Simulation summary

formula & symmetry & system & method & remark & result \\
\hline
slab model of the tetragonal HfO2 (112) surface (P42/nmc, free-standing, 8 cation layers) & - & indexed on a 3.6 × 3.6 × 5.2 Å cell, 2×1 cell, bare & LDA on r2SCAN+rVV10 geometries & not checked against measurements; it may have no barrier to the lower form; only metastable & surface energy (mean of both faces) 1.95 J m-2; ΔE vs. bulk monoclinic (P21/c) 667.1 meV per cation; size of the vacuum-level shift from one face to the other 0.00 eV \\
H-passivated Si(001)-(2×1) with +3.0% biaxial in-plane strain & - & reaction GeH4(g) + H* → GeH3* + H2(g) (exchange with a surface group; the two bonds swap partners) at a surface Si atom, 2.51 nm² cell & HSE06-D3(BJ)//r2SCAN+rVV10 & not checked against measurements & ΔE_ads before reaction (negative if bound) -0.32 eV; energy of the separated products relative to the separated reactants -0.37 eV; energy of the adsorbed products relative to the separated reactants, before desorption -0.39 eV; desorption energy of the gaseous product 0.03 eV \\
gaseous Te(SH) & - & name: (sulfanyl)tellurium & PBE0-D3(BJ)//ωB97X-D3(BJ) & not checked against measurements & vertical ionization energy 8.52 eV; vertical EA 1.81 eV; adiabatic electron affinity (AEA) 1.95 eV; negative-ion vertical detachment energy 1.98 eV \\
amorphous InGaZnO4 surface with OH at an areal density of 6.9 nm⁻² & - & C atom (bonded to 3 H and N; one of 6 alike) of intact adsorbed SiH(NMe2)3, coverage 0.86 per nm² & r2SCAN+rVV10 & one small patch, and a learned potential made the glass; the surface is metastable, as it has a lower form; at best metastable, as a reacted form is lower & minimum C–H bond length 1.09 Å; largest bonded C–H distance 1.10 Å; bonded C–N distance 1.47 Å; vertical offset Δz from the highest non-H atom of the pre-adsorption surface 1.6 Å \\
Co(0001) (clean surface) & - & surface Co atom (bonded to H and 9 Co, and to Ge of the adsorbate; 0.1 Å above the adsorbate-free surface's top heavy atom; one of 3 alike) beside reacted GeH4 (split into GeH (on Co) and 3 × H (on Co)), coverage 1.19 per nm² & r2SCAN ΔSCF on r2SCAN+rVV10 geometries & its lab check passed, but had no case like this; other products may be lower; about the mean of a spin-split line & ΔE_B(Co 2p3/2) relative to the substrate line -0.04 eV; initial-state contribution to the Co 2p3/2 core-level shift relative to the substrate peak -0.05 eV; relaxation contribution to the Co 2p3/2 chemical shift with respect to the substrate peak 0.01 eV \\
the reaction Ru(Me-amd)2(CO)2(g) + 2/5 (CH3)3CNH2(g) → Ru(s) + 16/5 CH3NHCHCH2(g) + 2 CO(g) + 3/5 N2(g) & - & Me-amd: N,N'-dimethylacetamidinate & ωB97M-V with measured sublimation enthalpies & this method missed its lab check & reaction enthalpy at 298 K 2.31 eV \\
single gallium adatom on an unsupported perfect monolayer of h-BN & - & - & rev-vdW-DF2 on r2SCAN+rVV10 geometries & not checked against measurements & activation energy for penetration of the sheet from the site where it lands 7.13 eV \\
amorphous oxide of Ga and Zn in the atomic ratio 1:1 & - & Zn atom (bonded to 4 O; 3.60 Å from the defect) at an O vacancy holding one H (charge -1; as H on metal; the missing O was bonded to 2 Ga and 2 Zn; nearest metals Ga at 1.5 Å, Ga at 1.6 Å, Zn at 1.9 Å, Zn at 2.4 Å and Zn at 2.9 Å) & r²SCAN & such values missed their lab check; a learned potential made the glass; metals trap two of the electrons, and in HSE06 such forms are almost never as stable as charge +1 & ⁶⁷Zn C_Q -16.2 MHz; quadrupolar asymmetry parameter η_Q 0.42 \\
the Σ81 (778)[1-10] symmetric tilt grain boundary in bcc Ta & - & - & r²SCAN & not checked against measurements; a lower structure may exist; may depend on the cell's size & work of separation W_sep to relaxed, clean crystal surfaces 4.60 J m-2 \\
α-cristobalite SiO2(101) slab with a surface concentration of 4.9 F atoms per nm² & - & ligand transfer F* + SiCl(CH3)3 → Cl* + SiF(CH3)3, which hands Cl to a top Si atom (originally bonded to 3 O and 1 F), 1.63 nm² cell & ωB97M-V//r2SCAN+rVV10 with a CCSD(T) cluster correction & r2SCAN+rVV10 missed its lab check on barriers & activation energy E_a, referenced to the adsorbed state 2.11 eV; TS energy relative to separated reactants 1.66 eV; reverse barrier from the adsorbed products 1.84 eV; effective activation energy E_a,eff (largest uphill climb from any state to a later one, desorption included) 2.11 eV \\
bixbyite In2O3 & Ia-3 & Ge on In's site next to interstitial F, charge +1, spin 1/2, on the In site with 6 O at a mean 2.18 Å, about C1 symmetry, nucleus: In with 1 F at 2.14 Å and 6 O at 2.14 to 2.29 Å, 2.29 Å from the atom with the most spin & r2SCAN on HSE06 geometries & a lower, rearranged state exists & ¹¹⁵In nuclear quadrupole coupling constant -107 MHz; atomic spin population (Voronoi partitioning) -0.003 electrons \\
amorphous oxide of In and Ga in the atomic ratio 3:1 & - & In atom (bonded to 5 O and 1 H; to 6 O without the defect; 2.02 Å from the defect) at an O vacancy holding one H (charge +1; as H on metal; the missing O was bonded to 3 In and 1 Ga; nearest metals In at 2.1 Å, In at 2.4 Å, In at 2.5 Å, Ga at 3.2 Å and Ga at 3.4 Å) & r²SCAN & not checked against measurements; a learned potential made the glass; includes a lasting rearrangement of the glass; without the cell's charged background, about 0.2 eV higher per unit of positive charge; with the core hole its sign may differ & In 1s BE shift (initial state only) vs. mean In BE of the defect-free film 0.66 eV; initial-state In 1s core-level binding energy shift relative to the same atom in the defect-free structure 0.38 eV \\